Computed values

According to harmonic transition-state theory on r2SCAN+rVV10//rev-vdW-DF2, the surface reaction CH<sub>3</sub>CH<sub>2</sub>CH<sub>2</sub>CH* → CH<sub>3</sub>CH<sub>2</sub>CH<sub>2</sub>C* + H* on the Al-terminated γ-TiAl(110) surface (remark: the same calculation in rev-vdW-DF2 missed its lab check on barriers; the slab's lower magnetic state isn't used) has a log10 k<sub>f</sub>(200 °C) in s⁻¹ of 9.9, a log10 k<sub>f</sub>(300 °C) in s⁻¹ of 10.5, a log10 k<sub>f</sub>(400 °C) in s⁻¹ of 11.0 and a log₁₀(k_−1/s⁻¹), reverse step, per site with θ = 1 for each reacting adsorbate, T = 300 °C of 5.5. At the r2SCAN+rVV10 level, Ta(NMe2)5 adsorbed on fluorinated α-Al2O3(0001), with 15.3 bridging F per nm² (molecularly adsorbed at 0.73 per nm²) shows a smallest interatomic distance between non-bonded adsorbate C and surface F atoms of 3.01 Å, a largest change in Ta-N bond length on adsorption of 0.057 Å and a largest change in C-N bond length on adsorption of -0.012 Å. According to harmonic transition-state theory on r2SCAN+rVV10//rev-vdW-DF2, the reaction MoO(OH)* → MoO* + OH* on Si-terminated Mo5Si3(110) (remark: the same calculation in rev-vdW-DF2 missed its lab check on barriers; only an estimate, as no saddle converged) has a log10 k<sub>f</sub>(200 °C) in s⁻¹ of 7.2, a log10 k<sub>f</sub>(300 °C) in s⁻¹ of 8.2, a log10 k<sub>f</sub>(400 °C) in s⁻¹ of 8.9 and a log₁₀(k_−1/s⁻¹), reverse step, per site with θ = 1 for each reacting adsorbate, T = 300 °C of 11.0. According to r2SCAN meta-GGA, a Zn atom (bonded to 4 O; 3.72 Å from the defect) (the higher in coupling of 2 such) at an O vacancy holding two H (charge +2; as one H on metal and a hydroxyl; the missing O was bonded to 2 Ga and 1 Zn; nearest metals Ga at 1.4 Å, Zn at 1.9 Å, Ga at 2.3 Å, Zn at 3.6 Å and Zn at 3.6 Å) in amorphous gallium-zinc oxide (1:5 Ga:Zn) (remark: such values missed their lab check; a learned potential made the glass; includes a lasting rearrangement of the glass; the sign means little, as η is near 1) has a ⁶⁷Zn quadrupolar coupling constant C_Q of -15.8 MHz and a η (EFG) of 0.91.